Simulation summary

We ran RPBE//rev-vdW-DF2 on the reaction Ru(PhEt)* + O* → Ru(cyclo[C(CH2CH2)CHCHCHCHCH])* + OH* on Ru(10-15) (PhEt: ethylbenzene) and found that its reaction barrier referenced to the separately adsorbed reactants is 1.99 eV.